Calculated properties

Q: What does GAM give for the (101) surface of Ag2HgI4 (I-42m) (5.7 Å film)?
A: The electron affinity is 3.80 eV.

Task: estimate the TASK result for the (100) surface of Al2As2InSb (I-4m2) (10.6-Å-thick slab).
Answer: electron affinity 3.79 eV